{"formula": "La3FeO6", "sg": "Cmc21", "xc": "r2SCAN+U and HSE06", "highest infrared-active longitudinal optical mode frequency [1/cm]": 644}
{"formula": "BaTh(PO4)2", "sg": "C2/c", "xc": "r²SCAN", "highest infrared-active longitudinal optical mode frequency [1/cm]": 1148}
{"formula": "La₄VOSe₆", "sg": "P6₃mc", "xc": "r2SCAN and PBEsol+U", "highest infrared-active longitudinal optical mode frequency [1/cm]": 367}
{"formula": "Na₄SiO₄", "sg": "P1̄", "xc": "r²SCAN", "highest infrared-active longitudinal optical mode frequency [1/cm]": 976}